Computed values

We ran r²SCAN on K2AuH5 in I4mm and found that its calculated band gap is 1.86 eV.

When Rb2CdF4 in I4/mmm, no. 139 is calculated with r²SCAN, the hole mass (harmonic mean over directions) is 1.016 m_e.

We ran r²SCAN on PbGe4C in I-4m2, no. 119 (pressurized to 3 GPa) and found that its lowest optical phonon at the zone centre (negative if imaginary) is 20.82 cm⁻¹.

When CoNi3Si8 in Pm-3m, no. 221 is calculated with MACE-MPA-0 (machine-learned potential), the volume is 13.3 Å³/atom.

We ran BLYP on MnCu2Ga in P4/mmm (remark: not the ground state) and found that its density of states within about 0.2 eV of the Fermi level is 0.688 states/eV per atom, its mean Fermi velocity is 3.262 10⁵ m/s, its spin polarisation near the Fermi level is -47.41 % and its largest spin moment on one atom is 2.771 μB.

We ran LDA on LaAuGaAl2 in Imm2 and found that its density of states within about 0.2 eV of the Fermi level is 0.270 states/eV per atom.

When CoPt2Ni in P4/mmm, no. 123 is calculated with MS0 (remark: doubtful: the cell isn't fully relaxed), the density of states within about 0.2 eV of the Fermi level is 0.908 states/eV per atom, the mean Fermi velocity is 3.446 10⁵ m/s, the spin polarisation near the Fermi level is -63.02 % and the largest spin moment on one atom is 2.206 μB.

We ran PET-MAD-S 1.6 (machine-learned potential) on LiTaIrAl in F-43m, no. 216 ((001)-plane biaxial strain: +4.5%) and found that its volume is 15.0 Å³/atom.

When ScHfN2 in P4/mmm, no. 123 is calculated with SCAN (remark: doubtful: it includes the strain energy of another functional's geometry), the energy of formation is -2.12 eV/atom.

We ran HSE06 on Cu2Lu2STe3 in C2, no. 5 and found that its calculated smallest direct gap is 1.269 eV.

When KBe4As3 in P4/mmm, no. 123 is calculated with GGA-PBEsol, the hole mass (harmonic mean over directions) is 0.250 m_e, the shear modulus (Hill average) is 30.74 GPa, the Young's modulus (Hill average) is 76.00 GPa, the elastic constant C11 is 142.0 GPa and the elastic constant C12 is 5.32 GPa.

When CoGa2 in P4/mmm, no. 123 ((110)-plane biaxial strain: -2%) is calculated with r²SCAN, the density of states within about 0.2 eV of the Fermi level is 0.499 states/eV per atom, the mean Fermi velocity is 5.551 10⁵ m/s, the Drude plasma energy (mean over directions) is 5.928 eV, the resistivity times mean free path, ρλ (mean over directions) is 9.417 10⁻¹⁶ Ω m², the energy relative to the unstrained cell is 9.158 meV/atom and the mean in-plane stress, positive in tension is -5.192 GPa.